Relaxed structures from a DFT study of Ru(Me-amd)2(CO)2 adsorbed on Al-terminated RuAl(100) precovered with 1.9 Me-amd per nm²

They can include metastable forms and reference structures, such as a clean host or a free molecule. Learned potentials proposed many of the starting structures, and made any amorphous part.

A slab (Al72C22H45N10O2Ru55), relaxed in rev-vdW-DF2 with the first 72 atoms held:
206
Lattice="12.6974 0 0 0 12.6974 0 0 0 32.5" pbc="T T F"
Al 0 0 6
Al 4.233 0 6
Al 8.465 0 6
Al 2.116 2.116 6
Al 6.349 2.116 6
Al 10.581 2.116 6
Al 0 4.233 6
Al 4.233 4.233 6
Al 8.465 4.233 6
Al 2.116 6.349 6
Al 6.349 6.349 6
Al 10.581 6.349 6
Al 0 8.465 6
Al 4.233 8.465 6
Al 8.465 8.465 6
Al 2.116 10.581 6
Al 6.349 10.581 6
Al 10.581 10.581 6
Ru 2.116 0 7.496
Ru 6.349 0 7.496
Ru 10.581 0 7.496
Ru 0 2.116 7.496
Ru 4.233 2.116 7.496
Ru 8.465 2.116 7.496
Ru 2.116 4.233 7.496
Ru 6.349 4.233 7.496
Ru 10.581 4.233 7.496
Ru 0 6.349 7.496
Ru 4.233 6.349 7.496
Ru 8.465 6.349 7.496
Ru 2.116 8.465 7.496
Ru 6.349 8.465 7.496
Ru 10.581 8.465 7.496
Ru 0 10.581 7.496
Ru 4.233 10.581 7.496
Ru 8.465 10.581 7.496
Al 0 0 8.993
Al 4.233 0 8.993
Al 8.465 0 8.993
Al 2.116 2.116 8.993
Al 6.349 2.116 8.993
Al 10.581 2.116 8.993
Al 0 4.233 8.993
Al 4.233 4.233 8.993
Al 8.465 4.233 8.993
Al 2.116 6.349 8.993
Al 6.349 6.349 8.993
Al 10.581 6.349 8.993
Al 0 8.465 8.993
Al 4.233 8.465 8.993
Al 8.465 8.465 8.993
Al 2.116 10.581 8.993
Al 6.349 10.581 8.993
Al 10.581 10.581 8.993
Ru 2.116 0 10.489
Ru 6.349 0 10.489
Ru 10.581 0 10.489
Ru 0 2.116 10.489
Ru 4.233 2.116 10.489
Ru 8.465 2.116 10.489
Ru 2.116 4.233 10.489
Ru 6.349 4.233 10.489
Ru 10.581 4.233 10.489
Ru 0 6.349 10.489
Ru 4.233 6.349 10.489
Ru 8.465 6.349 10.489
Ru 2.116 8.465 10.489
Ru 6.349 8.465 10.489
Ru 10.581 8.465 10.489
Ru 0 10.581 10.489
Ru 4.233 10.581 10.489
Ru 8.465 10.581 10.489
Al 2.116 2.123 11.949
Al 8.463 8.467 11.947
Al 4.244 0 11.953
Al 8.462 0.003 11.955
Al 6.356 2.105 11.967
Al 10.581 2.129 11.976
Al 4.224 4.24 11.963
Al 8.47 4.226 11.955
Al 12.691 4.231 11.97
Al 6.35 6.346 11.954
Al 10.59 6.345 11.965
Al 2.115 6.356 11.962
Al 0.016 8.452 11.983
Al 4.217 8.464 11.974
Al 2.115 10.568 11.955
Al 6.346 10.586 11.962
Al 10.578 10.596 11.962
Al 12.687 12.689 11.954
Ru 2.119 0.002 13.483
Ru 10.579 0.033 13.542
Ru 4.235 2.116 13.536
Ru 8.494 2.117 13.54
Ru 12.683 2.126 13.517
Ru 2.087 4.227 13.527
Ru 6.344 4.23 13.524
Ru 10.599 4.256 13.542
Ru 8.495 6.349 13.507
Ru 12.678 6.324 13.536
Ru 4.24 6.377 13.541
Ru 6.334 8.478 13.499
Ru 10.594 8.458 13.49
Ru 4.252 10.567 13.515
Ru 8.432 10.579 13.52
Ru 12.694 10.55 13.543
Ru 2.117 8.467 13.572
Ru 6.343 12.666 13.559
Al 8.481 4.238 14.741
Al 2.099 6.345 14.734
Al 6.377 6.372 14.745
Al 8.468 8.461 14.727
Al 2.138 10.591 14.742
Al 10.558 10.577 14.741
Al 0.002 12.696 14.732
Al 8.468 12.69 14.747
Al 2.095 2.111 14.752
Al 6.37 2.101 14.767
Al 4.21 4.254 14.762
Al 4.219 12.674 14.764
Al 10.613 6.386 14.94
Al 12.668 8.403 14.938
Al 10.623 2.181 14.957
Al 12.661 4.203 14.958
Al 4.257 8.504 14.95
Al 6.314 10.527 14.959
N 10.785 2.382 16.919
N 12.516 3.971 16.92
N 10.673 6.707 16.887
N 12.367 8.33 16.885
N 4.53 8.612 16.899
N 6.237 10.225 16.909
H 8.977 1.353 17.066
H 9.513 4.987 17.131
H 1.05 5.648 17.087
H 2.799 7.466 17.117
H 1.346 9.561 17.117
H 7.471 11.893 17.128
H 1.393 12.531 17.25
C 11.398 7.647 17.513
C 5.492 9.299 17.537
C 11.689 3.137 17.568
C 9.81 1.646 17.723
C 0.691 4.825 17.725
C 9.739 5.913 17.684
C 3.701 7.71 17.701
C 0.44 9.285 17.68
C 7.186 11.001 17.708
H 3.826 11.549 17.758
H 8.777 6.431 17.862
H 4.208 6.754 17.932
H 12.577 10.218 17.872
H 8.118 10.446 17.929
H 12.529 0.147 18.06
H 1.582 4.29 18.106
C 0.922 0.173 18.189
H 10.221 0.718 18.165
H 1.225 1.225 18.326
H 3.638 0.51 18.398
H 9.378 2.257 18.534
H 0.169 5.292 18.576
H 3.363 8.168 18.642
H 0.768 8.873 18.646
H 10.16 5.614 18.658
H 6.755 11.359 18.657
C 3.74 12.145 18.688
C 11.095 7.984 18.96
C 5.747 8.991 18.996
C 11.779 3.042 19.079
H 11.216 9.061 19.136
H 10.072 7.709 19.234
H 5.64 7.915 19.185
H 4.687 12.041 19.235
H 6.752 9.291 19.311
C 1.382 12.029 19.337
H 11.442 2.066 19.441
H 0.111 3.196 19.423
N 2.655 11.691 19.527
H 11.155 3.809 19.567
H 5.022 9.506 19.648
H 11.356 11.905 19.643
H 11.785 7.47 19.652
N 0.629 11.535 20.324
C 11.954 11.874 20.572
O 2.01 8.027 20.982
H 11.831 0.158 21.077
C 2.177 9.171 21.118
H 1.171 1.788 21.232
H 2.95 1.76 21.206
H 11.502 11.114 21.227
Ru 2.341 10.988 21.477
C 2.073 1.582 21.844
C 4.067 10.74 22.134
N 2.111 0.231 22.337
O 5.165 10.608 22.489
H 2.098 2.327 22.659
N 1.407 11.128 23.341
C 1.354 12.459 23.331
H 12.388 9.924 23.645
H 12.252 0.839 23.8
C 0.623 10.238 24.153
C 0.532 0.609 24.255
H 1.201 9.327 24.367
H 1.036 1.563 24.459
H 0.343 10.694 25.116
H 0.347 0.102 25.209

A slab (Al72C22H45N10O2Ru55), relaxed in rev-vdW-DF2 with the first 72 atoms held:
206
Lattice="12.6974 0 0 0 12.6974 0 0 0 32.5" pbc="T T F"
Al 0 0 6
Al 4.233 0 6
Al 8.465 0 6
Al 2.116 2.116 6
Al 6.349 2.116 6
Al 10.581 2.116 6
Al 0 4.233 6
Al 4.233 4.233 6
Al 8.465 4.233 6
Al 2.116 6.349 6
Al 6.349 6.349 6
Al 10.581 6.349 6
Al 0 8.465 6
Al 4.233 8.465 6
Al 8.465 8.465 6
Al 2.116 10.581 6
Al 6.349 10.581 6
Al 10.581 10.581 6
Ru 2.116 0 7.496
Ru 6.349 0 7.496
Ru 10.581 0 7.496
Ru 0 2.116 7.496
Ru 4.233 2.116 7.496
Ru 8.465 2.116 7.496
Ru 2.116 4.233 7.496
Ru 6.349 4.233 7.496
Ru 10.581 4.233 7.496
Ru 0 6.349 7.496
Ru 4.233 6.349 7.496
Ru 8.465 6.349 7.496
Ru 2.116 8.465 7.496
Ru 6.349 8.465 7.496
Ru 10.581 8.465 7.496
Ru 0 10.581 7.496
Ru 4.233 10.581 7.496
Ru 8.465 10.581 7.496
Al 0 0 8.993
Al 4.233 0 8.993
Al 8.465 0 8.993
Al 2.116 2.116 8.993
Al 6.349 2.116 8.993
Al 10.581 2.116 8.993
Al 0 4.233 8.993
Al 4.233 4.233 8.993
Al 8.465 4.233 8.993
Al 2.116 6.349 8.993
Al 6.349 6.349 8.993
Al 10.581 6.349 8.993
Al 0 8.465 8.993
Al 4.233 8.465 8.993
Al 8.465 8.465 8.993
Al 2.116 10.581 8.993
Al 6.349 10.581 8.993
Al 10.581 10.581 8.993
Ru 2.116 0 10.489
Ru 6.349 0 10.489
Ru 10.581 0 10.489
Ru 0 2.116 10.489
Ru 4.233 2.116 10.489
Ru 8.465 2.116 10.489
Ru 2.116 4.233 10.489
Ru 6.349 4.233 10.489
Ru 10.581 4.233 10.489
Ru 0 6.349 10.489
Ru 4.233 6.349 10.489
Ru 8.465 6.349 10.489
Ru 2.116 8.465 10.489
Ru 6.349 8.465 10.489
Ru 10.581 8.465 10.489
Ru 0 10.581 10.489
Ru 4.233 10.581 10.489
Ru 8.465 10.581 10.489
Al 2.119 2.115 11.942
Al 6.359 2.102 11.956
Al 10.581 2.115 11.952
Al 4.234 4.236 11.959
Al 8.452 4.231 11.955
Al 12.693 4.224 11.96
Al 6.355 6.348 11.951
Al 2.12 6.371 11.956
Al 10.576 6.372 11.961
Al 0.007 8.473 11.985
Al 4.214 8.473 11.978
Al 8.477 8.463 11.966
Al 2.12 10.571 11.983
Al 6.359 10.591 11.978
Al 10.59 10.581 12.004
Al 4.228 12.692 11.976
Al 8.45 12.692 11.971
Al 12.688 12.67 11.97
Ru 10.594 0.015 13.508
Ru 4.226 2.1 13.506
Ru 8.504 2.147 13.526
Ru 12.678 2.093 13.48
Ru 2.098 4.234 13.511
Ru 6.371 4.234 13.518
Ru 10.552 4.236 13.464
Ru 8.483 6.308 13.542
Ru 12.683 6.336 13.478
Ru 4.237 6.373 13.518
Ru 6.339 8.481 13.48
Ru 4.237 10.59 13.524
Ru 2.087 12.679 13.497
Ru 2.132 8.508 13.605
Ru 10.592 8.483 13.562
Ru 0.037 10.572 13.57
Ru 8.467 10.577 13.568
Ru 6.309 12.659 13.572
Al 8.475 0.019 14.731
Al 2.084 2.101 14.705
Al 6.361 2.097 14.696
Al 4.242 4.236 14.734
Al 2.094 6.356 14.721
Al 6.357 6.369 14.739
Al 8.449 8.439 14.746
Al 12.664 4.227 14.837
Al 10.602 6.316 14.827
Al 10.621 2.136 14.883
Al -0.001 8.433 14.864
Al 4.28 8.505 14.936
Al 10.636 10.639 14.939
Al 4.159 12.692 14.94
Al 12.674 12.684 14.927
Al 8.483 4.209 14.988
Al 6.306 10.533 14.953
Al 2.181 10.648 14.98
C 11.525 3.958 16.52
O 10.917 2.854 16.738
N 3.798 0.093 16.886
H 4.731 1.951 16.9
N 8.263 3.95 16.939
O 12.474 7.83 16.898
N 4.634 8.486 16.885
N 6.093 10.32 16.907
N 2.446 10.888 16.937
N 10.84 10.876 16.884
N 12.373 12.653 16.874
H 6.701 2.468 16.966
C 11.881 6.775 17.042
H 1.213 1.359 17.065
H 8.375 1.868 17.114
H 3.075 7.116 17.082
H 1.698 8.957 17.128
H 9.931 9.015 17.051
H 6.832 12.262 17.07
C 7.702 2.694 17.402
H 1.851 4.674 17.45
C 5.443 9.331 17.54
C 11.521 11.847 17.516
C 4.277 1.258 17.621
C 3.975 7.424 17.637
C 3.086 11.875 17.566
C 0.4 0.936 17.678
H 4.599 6.519 17.736
C 10.22 9.849 17.709
C 1.802 9.857 17.741
C 6.688 11.382 17.718
C 8.155 4.971 17.814
Ru 11.171 5.342 17.895
N 9.137 5.846 17.942
H 12.459 1.777 17.987
H 3.455 1.82 18.107
H 0.784 10.152 18.058
H 7.675 11.113 18.133
H 9.307 10.185 18.232
H 6.108 4.446 18.285
H 8.2 7.729 18.287
H 5.03 1.015 18.393
H 7.582 2.666 18.498
C 1.671 4.774 18.536
H 6.519 6.156 18.524
H 10.921 9.443 18.459
H 6.037 11.695 18.55
H 0.858 0.484 18.57
C 6.892 5.128 18.635
H 3.643 7.738 18.639
H 2.382 9.575 18.633
N 0.266 4.677 18.804
C 8.906 7.028 18.769
H 2.072 5.755 18.85
H 9.857 7.553 18.913
H 2.259 3.986 19.039
C 5.654 9.14 19.031
C 11.301 12.062 19
C 3.031 11.975 19.08
H 11.227 0.44 19.212
H 5.761 8.075 19.272
H 10.381 11.583 19.349
H 2.986 0.321 19.409
H 6.555 9.655 19.381
H 2.17 11.449 19.502
H 3.943 11.543 19.527
H 9.826 2.394 19.648
N 11.028 4.143 19.646
H 4.8 9.512 19.619
H 12.136 11.665 19.602
C 12.356 3.95 19.726
H 7.059 4.964 19.713
H 8.517 6.771 19.77
C 10.063 3.28 20.273
H 9.12 3.827 20.429
H 0.045 1.991 20.537
C 0.319 3.041 20.722
H 1.412 3.122 20.684
H 10.399 2.918 21.262
H 12.689 3.291 21.743
